Calculated properties

Cr (Pm-3n), Lu substituting for Cr (14-fold site), 12.5% Lu by HISS => density of states within about 0.4 eV of the Fermi energy 0.631 states/eV per atom
BaSi2 (P6/mmm) by HSE06 => density of states within about 0.4 eV of the Fermi energy 0.447 states/eV per atom
In2Sc9Zr (P4/mmm) by PBEsol => density of states within about 0.4 eV of the Fermi energy 1.338 states/eV per atom, Hill shear modulus 36.93 GPa, modulus of elasticity (Hill average) 93.34 GPa, elastic constant C11 97.94 GPa, elastic constant C12 48.55 GPa, elastic constant C13 50.53 GPa
B2Nb3 (P4/mbm), Nb-site Mn (Mn_Nb) (12-fold site), 2.78% Mn by HSE06 => density of states within about 0.4 eV of the Fermi energy 0.238 states/eV per atom
Ir3V (Pm-3m), vanadium-site Ti (Ti_V), 1 in 8 by HSE06 => density of states within about 0.4 eV of the Fermi energy 0.336 states/eV per atom
NNbRu (P4/nmm) by LDA => density of states within about 0.4 eV of the Fermi energy 0.704 states/eV per atom
Hf2Ru6B (Fm-3m), Cl substituting for B, 1 in 4 by HSE06 => density of states within about 0.4 eV of the Fermi energy 0.550 states/eV per atom
AuBaBiPtSb (P21/m) by PBEsol => density of states within about 0.4 eV of the Fermi energy 0.352 states/eV per atom
Au6Cu5 (Immm), Au-site Cd (Cd_Au) (next to 5 Au and 6 Cu), 1 in 18 by OFR2 => density of states within about 0.4 eV of the Fermi energy 0.298 states/eV per atom
HfTa2Te8Zr (P-3m1) by vdW-DF => density of states within about 0.4 eV of the Fermi energy 0.475 states/eV per atom
MgNi4Sc (F-43m), neutral vacant Ni site (Va_Ni), 24-atom cell by r²SCAN => density of states within about 0.4 eV of the Fermi energy 0.839 states/eV per atom
AsLa4PSe2 (C2) by HSE06 => density of states within about 0.4 eV of the Fermi energy 0.327 states/eV per atom
AlCoGa3RuSc3 (P-6) by r²SCAN => density of states within about 0.4 eV of the Fermi energy 0.539 states/eV per atom, Sc3RuCoGa4–Sc3RuCoAl4 mixing energy (P-6 endmembers as reference) 33.95 meV atom⁻¹
Al6CuPt3 (P3m1) by r2SCAN+SOC => density of states within about 0.4 eV of the Fermi energy 0.172 states/eV per atom
Ir2NiPtRh3 (P-1) by r²SCAN => density of states within about 0.4 eV of the Fermi energy 1.304 states/eV per atom, Ir2Rh3Pt2–Ir2Rh3Ni2 mixing energy (C2/m endmembers as reference) -0.955 meV atom⁻¹
Ca2Ge3MgZn4 (P-4m2), neutral vacant Ca site (Va_Ca), 30-atom cell by HSE06 => density of states within about 0.4 eV of the Fermi energy 0.213 states/eV per atom